DFT results

Q: What does optB88-vdW give for Ba7CaCd2 in No. 1 (remark: doubtful: it includes the strain energy of another functional's geometry)?
A: The formation energy referenced to the I4/m phases of Ca4Cd and Ba4Cd is 6.034 meV/atom.

Q: What does optB88-vdW give for Ba3Ca5Cd2 in No. 1 (remark: doubtful: it includes the strain energy of another functional's geometry)?
A: The formation energy referenced to the I4/m phases of Ca4Cd and Ba4Cd is 26.06 meV/atom.